Computed values

crystal	symmetry	system	theory	result
Cu6Ge(0001) slab	R-3m	outermost layer Cu, subsurface Cu and Cu	r²SCAN	E_vac − EF 4.33 eV
Ta0.5Nb0.5B2	P6/mmm	random substitutional alloy	r²SCAN	mean atomic volume 9.2 A^3/atom
BaAl(BO3)F2(10-10) slab	P-62c	outermost layer half a layer of Ba, subsurface O, from the bulk band edges	r²SCAN	ionisation energy 6.23 eV
Mg2SiSe4	Pnma	Eu_Mg, Wyck. 4c, x/a = 0.23, y/b = 0.25, z/c = 0.49	r2SCAN with HSE06 band edges	unpaired-electron count n_unp at a net charge of +1 6; unpaired-electron count n_unp at a net charge of 0 7